Calculated properties

bare (100) face of TiN, MoCl5 adsorbed on a full inhibitor layer of octylphosphonic acid (bound by OctPO3H2 → PC8H18O3* + ½ H2; 5.0 per nm²), 1.78 nm² cell
functional: rev-vdW-DF2//r2SCAN+rVV10
remark: not checked against measurements; the adsorbed precursor is ionized, so this holds only at about one per cell
non-dissociative adsorption energy (negative if bound): -0.87 eV

hydroxylated monoclinic HfO2(-111), with 2.3 terminal OH and 2.3 bridging OH per nm², MoO2Cl2 adsorbed on a full inhibitor layer of (dimethylamino)trimethylsilane (bound by SiMe3(NMe2) + H* → SiC3H9* + C2H7N; 3.1 per nm²), 1.31 nm² cell
functional: ωB97M-V//r2SCAN+rVV10
remark: not checked against measurements
non-dissociative adsorption energy (negative if bound): -0.42 eV

amorphous SiO2 with 4.1 OH per nm², reaction O-H* + Mo(MeCp)(CO)2(NO) → O-Mo(CO)2(NO)* + MeCpH (Mo(MeCp)(CO)2(NO) = dicarbonyl(methylcyclopentadienyl)(nitrosyl)molybdenum) at a full inhibitor layer of (dimethylamino)trimethylsilane (bound by SiMe3(NMe2) + H* → SiC3H9* + C2H7N; 2.8 per nm²), 1.45 nm² cell, gas at 10 Pa
functional: transition-state theory on HSE06-D3(BJ)//r2SCAN+rVV10
remark: not checked against measurements; a higher saddle may lie on the way; a structure isn't fully relaxed; from a constrained structure, not a true saddle; one patch of a glass that a learned potential made; the slab has a lower form; with estimated vibrations
decadic logarithm of the rate coefficient in s⁻¹ for reaction out of the adsorbed state at 250 °C: -23.6

bare Ru(0001), reaction TiBr4 → TiBr3* + Br* at a full inhibitor layer of aniline (bound by aniline → C6H6N* + ½ H2; 1.9 per nm²), less one molecule per cell,, 1.57 nm² cell
functional: rev-vdW-DF2//r2SCAN+rVV10
remark: not checked against measurements; from a constrained structure, not a true saddle
TS energy relative to separated reactants: -3.54 eV
TS energy on the inhibited surface relative to that on the uninhibited surface, each at its best site: 0.20 eV